First-principles data

Formula  Space group  System  Method  Remark  Result
Ag4InS8Y3  C2/m  Co_Ag defect (site 1 of 3), 1 out of 8  DFT-HSE06  -  calculated gap between filled and empty levels 1.218 eV; largest spin moment on one atom 1.972 μB
BrCl3Sb  P1  Te_Br defect (site 1 of 2), 1 out of 6  HSE06+D3(BJ)  -  calculated gap between filled and empty levels 1.770 eV; net spin moment of the cell 1 μB; largest spin moment on one atom 0.394 μB
Al5In2P3Sb4  Cm  neutral Al_P defect (next to 1 Al and 3 In), cell size N_atoms = 42  DFT-HSE06  doubtful: the moment doesn't fit the electron count, so bands are partly filled on this k-mesh  calculated gap between filled and empty levels 0.000 eV; net spin moment of the cell 1 μB; largest spin moment on one atom 0.082 μB
PdSe4Sn  C2/m  -  optB88-vdW  -  calculated gap between filled and empty levels 0.000 eV
Mg3Cd3S4Te2  P3m1  Sb substituting for Te (next to 3 Cd and 1 Mg), 1 in 8  DFT (LDA)  doubtful: the moment doesn't fit the electron count, so bands are partly filled on this k-mesh  calculated gap between filled and empty levels 0.000 eV
Hg3SeTe3Zn  R3m  Sb_Te defect (next to 4 Hg), 1 out of 12  DFT-HSE06  -  calculated gap between filled and empty levels 0.000 eV
As3In7NP3  Imm2  Si_In defect (site 7 of 7), 1 out of 14  DFT-HSE06  -  calculated gap between filled and empty levels 0.000 eV
Ga6P5Sb  P3m1  In_Ga defect (site 2 of 6), 1 out of 24  DFT-r2SCAN  -  calculated gap between filled and empty levels 0.000 eV
Sn3GeS3Se5  Pm  Ta substituting for Sn (next to 2 S and 4 Se), 1 in 6  rVV10  -  calculated gap between filled and empty levels 0.000 eV
BaTiO3  C2221  Na substituting for Ba (site 2 of 2), 1 in 6  DFT-HSE06  -  calculated gap between filled and empty levels 1.833 eV; net spin moment of the cell 1 μB; largest spin moment on one atom 0.497 μB
BaCuAs  I41md  S substituting for As, 1 in 10  DFT-PBEsol  -  calculated gap between filled and empty levels 0.000 eV
Al6Ga10PS2Se13  P3m1  middle pair  rVV10  -  calculated gap between filled and empty levels 0.189 eV
CaSb7Te6  Pm  close pair  DFT-PBEsol  -  calculated gap between filled and empty levels 0.000 eV
BiSb3Y4  Pm-3m  Se_Bi defect, 1 out of 4  rMS-RPBEl  -  calculated gap between filled and empty levels 0.000 eV
O4Sn2Ti  P42/mbc  Ta_Ti defect, 1 out of 4  DFT-HSE06  -  calculated gap between filled and empty levels 0.725 eV; net spin moment of the cell 1 μB; largest spin moment on one atom 0.692 μB
Hg3PbTe4  P-43m  -  DFT-r2SCAN  -  calculated gap between filled and empty levels 0.147 eV